First-principles data

## InGaZnO<sub>4</sub> (amorphous), O atom (bonded to 2 Ga and 1 Zn; 3.16 Å from the defect) at an O vacancy (charge +2; the missing O was bonded to 1 Ga and 2 Zn; nearest metals Zn at 2.6 Å, Zn at 2.8 Å, Zn at 2.9 Å, Ga at 2.9 Å and Ga at 3.5 Å)
r2SCAN meta-GGA results
remark: such values missed their lab check; a learned potential made the glass
¹⁷O quadrupolar coupling constant C_Q: 5.89 MHz
η (EFG): 0.44